First-principles data

Crystal  Symmetry  System  Method  Remark  Result
C40 TaSi₂  -  dilute solid solution of iridium  r2SCAN  it replaces Ta  solution energy at the solubility limit 1.75 eV; volume difference relative to the pure host -4.2 Å³ per solute atom; strongest solute–vacancy binding energy among neighboring sites 0.87 eV
ScNiSn  P-62m  dilute Si solute  r2SCAN  it replaces Sn  solution energy at the solubility limit 0.58 eV; volume difference relative to the pure host -8.9 Å³ per solute atom
Ti₆Sn₂O  P3̄m1  dilute solid solution of cobalt  r2SCAN  it replaces Ti  solution energy at the solubility limit 0.91 eV; volume difference relative to the pure host -4.1 Å³ per solute atom; magnetic moment of the solute atom 1.8 μ_B
Hf₆CO  P3̄1c  dilute solid solution of cobalt  r2SCAN  it replaces O  solution energy at the solubility limit 2.08 eV; volume difference relative to the pure host 11.1 Å³ per solute atom
BaNi₉As₅  P6₃/mmc  dilute solid solution of cobalt  r2SCAN  it replaces Ni  solution energy at the solubility limit 0.14 eV; volume difference relative to the pure host -0.4 Å³ per solute atom; magnetic moment of the solute atom 0.9 μ_B
delta-WN  P6̄m2  dilute solid solution of molybdenum  r2SCAN  it replaces W  solution energy at the solubility limit -0.45 eV; volume difference relative to the pure host -0.1 Å³ per solute atom
Ni₃Sn₄  C2/m  dilute solid solution of titanium  r2SCAN  it replaces Sn  solution energy at the solubility limit 1.21 eV; volume difference relative to the pure host -5.0 Å³ per solute atom
MnGaGe  P4/nmm  dilute B-on-Ge substitution  r2SCAN  -  solution energy at the solubility limit 2.09 eV; volume difference relative to the pure host -12.1 Å³ per solute atom
MnB₄  Pnnm  dilute La-on-Mn substitution  r2SCAN  -  solution energy at the solubility limit 13.85 eV; volume difference relative to the pure host 18.5 Å³ per solute atom
D03 Ta₃W  Fm3̄m  dilute solid solution of bismuth  r2SCAN  it replaces W  solution energy at the solubility limit 0.99 eV; volume difference relative to the pure host 8.3 Å³ per solute atom
LaRh₃Si₂  Imma  dilute solid solution of gallium  r2SCAN  it replaces Si  solution energy at the solubility limit -0.12 eV; volume difference relative to the pure host 3.0 Å³ per solute atom
SrPdSn₃  I4mm  dilute solid solution of copper  r2SCAN  it replaces Pd  solution energy at the solubility limit 0.14 eV; volume difference relative to the pure host -2.6 Å³ per solute atom